In experiments on Si0.5Ge0.5 (alloy, amorphous), the optical gap is 1.45 eV (film, hydrogenated a-Si,Ge:H, about 50 at.% Ge, glow discharge, Tauc plot).
Q: What does PBE0@PBE give for the (010) surface of SiGe (space group Ama2) (16.6 Å film, hydrogen-capped)?
A: The calculated band gap is 2.0 eV.

In experiments on bulk AlAs (F-43m), the band gap is 2.16 eV (298 K).
Task: estimate the PBE0@PBE result for the (110) AlAs surface (10.1 Å thick).
Answer: calculated band gap 2.1 eV